Formula  Space group  System  Theory  Remark  Result
delafossite O2PdRh  -  under uniaxial strain of -3% in the [11-20] direction, other dimensions fixed  DFT (PBEsol)  -  DOS within ~0.2 eV of E_F 0.156 states/eV per atom; Fermi velocity averaged over the Fermi surface 5.575 10⁵ m/s; elastic strain energy 8.110 meV per atom; uniaxial stress (tension positive) -7.608 GPa
ordered Hf0.5Zr0.5Si  Amm2, orthorhombic  lattice parameters set to HfZrGa2 values  r2SCAN meta-GGA  -  DOS within ~0.2 eV of E_F 0.266 states/eV per atom; Fermi velocity averaged over the Fermi surface 4.513 10⁵ m/s; Drude plasma energy ħω_p averaged over directions 3.267 eV; product of resistivity and electron mean free path, averaged over directions 27.33 10⁻¹⁶ Ω m²
Ca2PtSn  P4/mmm, tetragonal  -  HISS  doubtful  DOS within ~0.2 eV of E_F 0.288 states/eV per atom; Fermi velocity averaged over the Fermi surface 8.133 10⁵ m/s
GeRh2  P-62m, hexagonal  lattice parameters set to Pd2Ge values  rSCAN  -  DOS within ~0.2 eV of E_F 1.111 states/eV per atom
ordered Ba0.5Sr0.5NbO3  Fm-3m, cubic  7.5 GPa  r2SCAN meta-GGA  -  DOS within ~0.2 eV of E_F 0.232 states/eV per atom
Br3ClIr  Cc, monoclinic  -  r2SCAN+D3(BJ)  -  DOS within ~0.2 eV of E_F 0.565 states/eV per atom; electron spin polarization in an energy window around E_F -62.51 %; maximum spin magnetic moment on a single atom 0.426 Bohr magnetons
CdCuLa2  Amm2, orthorhombic  -  SG4  -  DOS within ~0.2 eV of E_F 1.101 states/eV per atom; Fermi velocity averaged over the Fermi surface 2.453 10⁵ m/s
AgAl5Ti  P4/mmm, tetragonal  -  r2SCAN meta-GGA  -  DOS within ~0.2 eV of E_F 0.366 states/eV per atom
L12 CrNi3  -  [001] axis strained uniaxially by +2%  AM05  -  DOS within ~0.2 eV of E_F 1.138 states/eV per atom; Fermi velocity averaged over the Fermi surface 2.053 10⁵ m/s; electron spin polarization in an energy window around E_F 81.68 %; maximum spin magnetic moment on a single atom 2.066 Bohr magnetons; elastic strain energy 2.743 meV per atom; uniaxial stress (tension positive) 4.139 GPa
Au2BiGe2Sb  Pm, monoclinic  under uniaxial strain of +1% in the [001] direction, other dimensions fixed  r2SCAN+SOC  -  DOS within ~0.2 eV of E_F 0.437 states/eV per atom
hcp Ag  P63/mmc, hexagonal  under biaxial strain of +2% in the (11-20) plane  DFT-LDA  -  DOS within ~0.2 eV of E_F 0.272 states/eV per atom; Fermi velocity averaged over the Fermi surface 13.79 10⁵ m/s; elastic strain energy 8.401 meV per atom; average in-plane stress (tensile positive) 4.259 GPa
Al3N2P  P3m1, trigonal  -  BEEF-vdW  -  DOS within ~0.2 eV of E_F 0.088 states/eV per atom; polycrystalline shear modulus in the Voigt-Reuss-Hill approximation 68.47 GPa; Hill-averaged Young's modulus 173.7 GPa; elastic modulus C11 213.1 GPa; elastic modulus C12 59.66 GPa; elastic modulus C13 71.21 GPa